First-principles data

Calculations on the reaction Al(CH3)2* → AlCH3* + CH3* (decomposition of an adsorbed fragment; the group's CH3 moves to a surface Ge atom that is three or more bonds from its site, and its Al atom bonds to a surface Ge atom that is two bonds from its site) at the two atoms of one dimer (Ge-Al(CH3)2 and Ge-CH3) on otherwise bare Ge(001)-(2×1) (in-plane supercell area 2.56 nm²) with r2SCAN+rVV10 (remark: a state with two lone dangling bonds may have a lower, spin-polarized form) yield a formed C-Ge bond length in the final state (FS) of 1.97 Å and a formed Al-Ge bond length in the final state (FS) of 2.48 Å.